{"compound": "Mo(110)-(2×1) with 0.5 ML of O in threefold hollow sites", "system": "O atom (in O4Ru; bonded to Ru, and to 2 Mo of the surface) of reacted RuO4 (split into O3Ru (on Mo) and O (on Mo)), areal coverage of 0.89 per square nanometer", "method": "PBEsol ΔSCF on r2SCAN+rVV10 geometries", "remark": "its lab check passed, but had no case like this; other products may be lower", "BE(O 1s) relative to the Fermi edge with single-line experimental calibration [eV]": 530.43}
{"compound": "amorphous Al2O3 with 7.2 F per nm²", "system": "surface O atom (bonded to Al, and to Si of the adsorbate; level with the adsorbate-free surface's top heavy atom) beside intact adsorbed SiF4, coverage 0.90 per nm²", "method": "r2SCAN ΔSCF on r2SCAN+rVV10 geometries", "remark": "its lab check passed, but had no case like this; one small patch, and a learned potential made the glass; the surface is metastable, as it has a lower form; at best metastable, as a reacted form is lower; a bond of the surface opens", "O 1s core-level binding energy (CLBE, from the surface's pre-adsorption vacuum level, aligned to one measured peak) [eV]": 538.49, "oxygen 1s core-electron binding energy shift (ΔCEBE) from the same level in the substrate [eV]": 0.77, "initial-state component of the O 1s binding energy shift with respect to the substrate line [eV]": -0.12, "final-state contribution to the O 1s core-level shift relative to the substrate peak [eV]": 0.89}
{"compound": "SiO₂ (amorphous, dried, strained and exposed Si, free OH: 1.4/nm²)", "system": "O atom (bonded to C and Hf, and to Si of the surface; O-C 1.43 Å, O-Hf 2.09 Å, O-surface Si 1.85 Å) of intact adsorbed Hf(OMe)4, areal coverage of 0.69 per square nanometer", "method": "PBEsol ΔSCF on r2SCAN+rVV10 geometries", "remark": "its lab check passed, but had no case like this; one small patch, and a learned potential made the glass; the surface is metastable, as it has a lower form; at best metastable, as a reacted form is lower", "O 1s core-level binding energy (CLBE, from the surface's pre-adsorption vacuum level, aligned to one measured peak) [eV]": 538.95, "oxygen 1s core-electron binding energy shift (ΔCEBE) from the same level in the substrate [eV]": 0.77}
{"compound": "amorphous HfO2 between TiN(001) electrodes", "system": "O atom (bonded to 3 Hf at 1.95 to 2.19 Å; 2.3 Å from the defect's centre; 3.9 Å into the amorphous HfO2 from the electrode's outer plane) at interstitial O (1.7 Å into the amorphous HfO2 from the electrode's outer plane) in a stack", "method": "LAK ΔSCF on r2SCAN geometries", "remark": "atoms' shifts narrowly missed their lab check; one small model of the interface; the stack has a lower, rebuilt form; includes a wider rearrangement of the stack; atoms move off their sites; the oxide's binding energies are probably too high", "O 1s XPS peak position in binding energy (EF = 0, calibrated to one measured peak) [eV]": 530.74}
{"compound": "pristine surface of amorphous InGaZnO₄", "system": "surface O atom (bonded to Ga and Zn; accepting an H bond from N; 0.2 Å below the adsorbate-free surface's top heavy atom) beside intact adsorbed SiMe3(NHSiMe3), areal coverage of 0.86 per square nanometer", "method": "HSE06 ΔSCF on r2SCAN+rVV10 geometries", "remark": "its lab check passed, but had no case like this; one small patch, and a learned potential made the glass; a bond of the surface opens", "O 1s core-level binding energy (CLBE, from the surface's pre-adsorption vacuum level, aligned to one measured peak) [eV]": 535.41, "oxygen 1s core-electron binding energy shift (ΔCEBE) from the same level in the substrate [eV]": -0.64}
{"compound": "hydroxylated m-HfO₂(-111) slab with 2.3 singly coordinated and 2.3 bridge-bonded OH groups per nm² of surface", "system": "O atom (in C5MoO5; bonded to C, and to Hf of the surface; one of 2 alike) of the adsorbed product of the step Mo(CO)6 → Mo(CO)5* + CO, areal coverage of 0.76 per square nanometer", "method": "HSE06 ΔSCF on r2SCAN+rVV10 geometries", "remark": "its lab check passed, but had no case like this; the product may have lower forms", "O 1s core-level binding energy (CLBE, from the surface's pre-adsorption vacuum level, aligned to one measured peak) [eV]": 538.44, "oxygen 1s core-electron binding energy shift (ΔCEBE) from the same level in the substrate [eV]": 3.25}
{"compound": "Ru(0001), with a quarter layer of O in hcp hollows (2×2)", "system": "O atom (bonded to N) of intact adsorbed N2O, coverage 0.99 per nm²", "method": "PBEsol ΔSCF on r2SCAN+rVV10 geometries", "remark": "at best metastable, as a reacted form is lower", "BE(O 1s) relative to the Fermi edge with single-line experimental calibration [eV]": 533.38}
{"compound": "TiN(111) covered by 2/3 ML O + 1/3 ML OH, both on the N sites that continue the bulk lattice", "system": "O atom (bonded to C, and to Ti of the surface; accepting an H bond from O) of intact adsorbed hexafluoroacetylacetone (enol), areal coverage of 1.08 per square nanometer", "method": "r2SCAN ΔSCF on r2SCAN+rVV10 geometries", "remark": "its lab check passed, but had no case like this; an idealized termination; a bond of the surface opens", "BE(O 1s) relative to the Fermi edge with single-line experimental calibration [eV]": 531.56}
{"compound": "pristine rhodium (111) substrate", "system": "O atom (bonded to 2 O, and to Rh of the surface) of intact adsorbed O3, areal coverage of 1.01 per square nanometer", "method": "r2SCAN ΔSCF on r2SCAN+rVV10 geometries", "remark": "at best metastable, as a reacted form is lower", "BE(O 1s) relative to the Fermi edge with single-line experimental calibration [eV]": 532.97}
{"compound": "hydroxylated rutile SnO2(110), with 4.7 terminal OH and 4.7 bridging OH per nm²", "system": "surface O atom (bonded to 3 Sn; 2.2 Å below the surface's top heavy atom; one of 6 alike)", "method": "r2SCAN ΔSCF on r2SCAN+rVV10 geometries", "remark": "its lab check passed, but had no case like this", "O 1s CEBE (vs. vacuum, calibrated to one measured line) [eV]": 536.01, "oxygen 1s core-electron binding energy shift (ΔCEBE) from the same level in the substrate [eV]": 0.01, "initial-state component of the O 1s binding energy shift with respect to the substrate line [eV]": -0.19, "final-state contribution to the O 1s core-level shift relative to the substrate peak [eV]": 0.20}
{"compound": "amorphous HfO2 and amorphous SiO2 between TiN(001) electrodes with 1.7 more O per nm²", "system": "O atom (bonded to 2 Si at 1.60 to 1.63 Å with an angle of 148°; 4.4 Å into the amorphous SiO2 from the electrode's outer plane) in a stack", "method": "LAK ΔSCF on r2SCAN geometries", "remark": "atoms' shifts narrowly missed their lab check; one small model of the interface; the oxide's binding energies are probably too high", "O 1s XPS peak position in binding energy (EF = 0, calibrated to one measured peak) [eV]": 533.30}